First-principles data

Within DFT (r2SCAN), diffusion of the pair of substitutional Cl and a vacancy on Ir sites along the Σ3 (112)[1-10] symmetric tilt grain boundary in CsCl-type IrAl (remark: not checked against measurements) is found to have a segregation energy referenced to the identical defect in bulk IrAl (negative values favor segregation) of -1.58 eV.